Compound & Space group & System & Functional & Electron affinity (EA) [eV] \\
\hline
(010)-oriented AuRbSeS$_{2}$ surface & C2/c & 12.4 Å thick film & DFT-LDA & 2.73 \\
(001)-oriented potassium tribromide surface & P-1 & 14.0 Å thick film & HSE & 3.99 \\
Sr4BiTe2Br & I4/mmm & (100) surface, 9.9 Å film & HSE & 2.14 \\
AuInTe2 & Pccm & sheet, 1 layer & r²SCAN+D3(BJ) & 3.83 \\
(010)-oriented TaLi$_{2}$O$_{3}$ surface & C2/m & 4.4 Å thick film & TASK & 1.21 \\
(11-20)-oriented SnYCsCl$_{6}$ surface & P312 & 10.8 Å thick film & MGGAC & 2.48 \\
(100)-oriented cesium uranate surface & I4/mmm & 6.6 Å thick film & HSEsol & 1.53 \\
(010)-oriented PdK$_{2}$S$_{2}$ surface & Cmc2$_{1}$ & 11.5 Å thick film & GGA-PBEsol & 2.83 \\